Computed values

| Compound | System | Method | Remark | Result |
|---|---|---|---|---|
| one Cr atom on free-standing monolayer 1H-MoTe2 with O in place of one Te of the upper face | - | HSE06+rVV10 on r2SCAN+rVV10 geometries | the same calculation in r2SCAN+rVV10 missed its lab check | binding energy (at its deepest site, against the free atom, positive if bound) 1.79 eV; energy relative to the free atom (at the transition state for passing through) -0.08 eV; energy relative to an adatom on the pristine sheet (at its deepest site) -0.68 eV; energy relative to an adatom on the pristine sheet (at the transition state for passing through) 1.02 eV |
| the gas-phase reaction Ag(hfac)(NMe3) → Ag(hfac) + NMe3 | hfac: hexafluoroacetylacetonato | a collision-limit estimate on ωB97M-V//PBE0-D3(BJ) | not checked against measurements | log10 of an upper bound on the high-pressure rate constant in s⁻¹ (200 °C) 6.3; log10 of an upper bound on the high-pressure rate constant in s⁻¹ (300 °C) 8.4; log10 of an upper bound on the high-pressure rate constant in s⁻¹ (400 °C) 9.9 |
| Σ59 (553)[1-10] symmetric tilt grain boundary in rock-salt HfN | - | r2SCAN meta-GGA | not checked against measurements; a lower structure may exist; may depend on the cell's size | work of separation to the crystal's plain, relaxed faces 3.15 J/m² |
| single Sn_Si defect 3.0 Å beneath the Si-terminated NiSi2(111) surface | - | rev-vdW-DF2 | this method missed its lab check on pure metals | substitution energy (Sn taken from solid α-Sn, Si returned to solid Si) 1.15 eV; segregation energy (from the like site 4.6 Å deep, negative if this site is favored) -0.03 eV |
| amorphous In-Zn oxide (In:Zn = 1:3) | O atom (bonded to 4 Zn; 3.95 Å from the defect) at an O vacancy (charge +2; the missing O was bonded to 1 In and 3 Zn; nearest metals Zn at 1.7 Å, In at 2.0 Å, Zn at 2.6 Å, Zn at 3.1 Å and Zn at 3.2 Å) | r2SCAN meta-GGA | such values missed their lab check; a learned potential made the glass | quadrupole coupling C_Q of ¹⁷O 2.20 MHz; field-gradient asymmetry η 0.16 |
| gas-phase ion-pair formation e⁻ + Me2O → CH2OMe⁺ + H⁻ + e⁻ | parent molecule: dimethyl ether | PBE0-D3(BJ)//ωB97X-D3(BJ) | not checked against measurements | thermochemical threshold energy at 0 K 10.43 eV |
| fluorine substituting for oxygen in amorphous gallium zinc oxide with Ga:Zn = 1:2 | at an O site originally bonded to Ga at 1.82 Å, Zn at 1.92 Å, Zn at 1.99 Å | r2SCAN meta-GGA | a learned potential made the glass; not checked against measurements; one site in one model; includes a lasting rearrangement of the glass | transition level below conduction band (+1/-1) -0.82 eV |
| CH3CHCH2(ads) on Cu(111) | - | r2SCAN+rVV10//rev-vdW-DF2 | the same calculation in rev-vdW-DF2 missed its lab check on binding energies | harmonic free energy of adsorption at 10 Pa (200 °C) 0.53 eV; harmonic free energy of adsorption at 10 Pa (300 °C) 0.77 eV; harmonic free energy of adsorption at 10 Pa (400 °C) 1.00 eV |
| amorphous 2:1:2 indium-gallium-zinc oxide | O atom (bonded to 1 In, 1 Ga and 2 Zn; 3.20 Å from the defect) at interstitial H (charge +1; as a hydroxyl; nearest metals Zn at 2.5 Å, Zn at 2.6 Å, In at 2.8 Å, Zn at 2.9 Å and Zn at 3.0 Å) | HSE06 on r2SCAN geometries | such values missed their lab check; a learned potential made the glass | quadrupole coupling C_Q of ¹⁷O 1.44 MHz |
| Nb(110) with 3.3 Br per nm² on its terrace | etch step *NbBr2 + *Br → NbBr3(g) (the Nb is an adatom, and takes Br from the terrace), 1.23 nm² cell | RPBE//r2SCAN+rVV10 | not checked against measurements | activation barrier 0.40 eV; reverse barrier (from the adsorbed products) 0.18 eV |
| bare Ir(111) | C atom (in CO; bonded to O, and to Ir of the surface; one of 2 alike) of reacted Mo(CO)6 (split into C4MoO4 (on Ir) and 2 × CO (on Ir)), coverage 0.98 per nm² | r2SCAN on r2SCAN+rVV10 geometries | other products may be lower | Bader charge of C (ground state) 1.00 e; Bader charge of C (with the core hole, counting its charge) 0.32 e; adsorbate's gain of Bader electrons with the core hole (which overstates the charge transfer) 1.13; range of the initial-state C 1s shifts over the like atoms (highest less lowest) 0.12 eV |
| an O vacancy holding one H in amorphous Ga2O3 | mean over sites | HSE06 (relaxed in HSE06) | a learned potential made the glass; not checked against measurements; leaves out levels buried in the valence band, so may be too shallow | filled Kohn-Sham defect level relative to the conduction band minimum (charge -1) -2.01 eV |